Simulation summary

Tl3CeY3Se8 (R-3m) by r²SCAN+rVV10 -> avg. Bader vol. (Tl) 31.6 Å3, avg. Bader vol. (Ce) 19.4 Å3, avg. Bader vol. (Y) 15.3 Å3, avg. Bader vol. (Se) 36.0 Å3
CsV2I8 (P-1, No. 2) by r²SCAN+U+rVV10 -> avg. Bader vol. (Cs) 41.3 Å3, avg. Bader vol. (V) 12.7 Å3, avg. Bader vol. (I) 49.5 Å3
Y12Ni5Bi (Immm, No. 71) by r2SCAN -> avg. Bader vol. (Y) 22.0 Å3, avg. Bader vol. (Ni) 28.6 Å3, avg. Bader vol. (Bi) 47.5 Å3
YCuTe2 (P-421m) by r²SCAN+rVV10 -> avg. Bader vol. (Y) 15.8 Å3, avg. Bader vol. (Cu) 18.1 Å3, avg. Bader vol. (Te) 39.2 Å3
K3Ca2VF9 (P-3m1, No. 164) by r²SCAN+U -> avg. Bader vol. (K) 20.6 Å3, avg. Bader vol. (Ca) 11.0 Å3, avg. Bader vol. (V) 10.1 Å3, avg. Bader vol. (F) 16.4 Å3
Ag5Ga7 (C2/m) by r2SCAN -> avg. Bader vol. (Ag) 19.9 Å3, avg. Bader vol. (Ga) 17.1 Å3
VPd5P (P4/mmm, No. 123) by r2SCAN -> avg. Bader vol. (V) 10.5 Å3, avg. Bader vol. (Pd) 16.2 Å3, avg. Bader vol. (P) 12.4 Å3
Na2TlTiBr6 (P1, No. 1) by r²SCAN+U+rVV10 -> avg. Bader vol. (Na) 9.6 Å3, avg. Bader vol. (Tl) 32.5 Å3, avg. Bader vol. (Ti) 10.6 Å3, avg. Bader vol. (Br) 39.7 Å3
Zr12Al3Sb (Pmmm) by r2SCAN -> avg. Bader vol. (Zr) 19.8 Å3, avg. Bader vol. (Al) 25.3 Å3, avg. Bader vol. (Sb) 30.5 Å3
PrIrGe2 (Immm) by r2SCAN -> avg. Bader vol. (Pr) 19.7 Å3, avg. Bader vol. (Ir) 22.8 Å3, avg. Bader vol. (Ge) 18.9 Å3
V6WAl (Pm-3, No. 200) by r2SCAN -> avg. Bader vol. (V) 12.3 Å3, avg. Bader vol. (W) 22.1 Å3, avg. Bader vol. (Al) 15.0 Å3
Hf2FePdBi2 (I-42d, No. 122) by r2SCAN -> avg. Bader vol. (Hf) 16.0 Å3, avg. Bader vol. (Fe) 16.6 Å3, avg. Bader vol. (Pd) 21.9 Å3, avg. Bader vol. (Bi) 27.4 Å3